| Compound | Space group | Case | Functional | Remark | Surface energy [J/m²] |
|---|---|---|---|---|---|
| CaNiIn4 | #63 | (110) facet, film thickness 12.7 Å | PBEsol | - | 0.93 |
| Y3PdIn2Al3 | #189 | (10-10) facet, film thickness 18.5 Å | LDA | doubtful: it includes the strain energy of another functional's geometry | 1.46 |
| ZrInSb2 | #38 | (010) facet, film thickness 5.9 Å | AM05 | doubtful: it includes the strain energy of another functional's geometry | 1.04 |
| In3Al2NP4 | Cm | (010) surface, 5.9 Å film | HSE06 | - | 0.86 |
| V10Mo | #12 | (100) facet, film thickness 10.6 Å | r2SCAN-L | doubtful: it includes the strain energy of another functional's geometry | 2.80 |
| NaCd2InS4 | #121 | (100) facet, film thickness 6.0 Å | r2SCAN | - | 0.59 |
| MoCo3Si5 | #156 | (11-20) facet, film thickness 3.8 Å | HSE06 | doubtful: it includes the strain energy of another functional's geometry | 2.21 |
| orthorhombic BiVO4 | - | (010) facet, film thickness 17.8 Å | HSE06 | - | 0.22 |
| MgCN2 | #194 | (11-20) facet, film thickness 4.9 Å | SCAN+rVV10 | doubtful: it includes the strain energy of another functional's geometry | 1.02 |
| Y2ScCu3 | P4/mmm | (101) surface, 9.6 Å film | PBEsol | - | 1.60 |
| Nb2WCN2 | P-6m2 | (11-20) surface, 4.4 Å film | PET-MAD-S 1.6 (machine-learned potential) | - | 2.99 |
| SnPtS2Te2 | #44 | (010) facet, film thickness 7.8 Å | HSE06 | doubtful: it includes the strain energy of another functional's geometry | 0.34 |
| TiCo | Pnma | (010) surface, 10.2 Å film | PBEsol | doubtful: this method may have relaxed the cell to another structure than the given one | 2.57 |
| ordered In0.5Ga0.5Sb | #31 | (010) facet, film thickness 18.0 Å | r2SCAN+SOC | doubtful: it includes the strain energy of another functional's geometry | 0.47 |
| SrAs | #71 | (100) facet, film thickness 13.7 Å | WC | doubtful: it includes the strain energy of another functional's geometry | 0.65 |
| Ti4C2GeSn | #187 | (11-20) facet, film thickness 4.7 Å | r2SCAN | - | 2.23 |
| SnGeSeTe | #160 | (11-20) facet, film thickness 8.4 Å | PBEsol | - | 0.32 |
| NbMnFeAl | #216 | (110) facet, film thickness 8.3 Å | SevenNet-0 (machine-learned potential) | - | 1.94 |
| Co2PdNi2 | #139 | (110) facet, film thickness 7.2 Å | EAM (force field) | - | 1.83 |
| LaIr2GeSi | #107 | (100) facet, film thickness 4.1 Å | HISS | doubtful: it includes the strain energy of another functional's geometry | 1.92 |
| Ca2RhF8 | #12 | (001) facet, film thickness 12.7 Å | SevenNet-l3i5 (machine-learned potential) | - | 0.37 |
| V2WMo2 | #166 | (0001) facet, film thickness 17.7 Å | PBEsol | - | 3.42 |
| Ti2TaW2Mo4 | #12 | (001) facet, film thickness 20.1 Å | WC | doubtful: it includes the strain energy of another functional's geometry | 2.89 |
| ZnInGa | #12 | (001) facet, film thickness 6.0 Å | r2SCAN | doubtful: it includes the strain energy of another functional's geometry | 0.71 |